| Crystal | Symmetry | System | Theory | Remark | Result |
|---|---|---|---|---|---|
| Pb$_{2}$SrCaTe$_{4}$ | P2/m | - | HSE12 | - | calculated energy band gap 2.3 eV |
| SnInBiTe$_{4}$ | - | 2D slab, +3% uniaxial strain along a shortest lattice vector, other dimensions held | PBEsol | doubtful | E$_{vac}$ − E$_{CBM}$ 4.8 eV |
| PbIn$_{2}$O$_{4}$ | R$\bar{3}$m | - | r2SCAN | - | DOS within ~0.2 eV of E$_{F}$ 0.111 states/eV per atom |
| TiMoCo$_{6}$ | P$\bar{6}$m2 | at 16 GPa | LDA | - | DOS within ~0.2 eV of E$_{F}$ 0.868 states/eV per atom |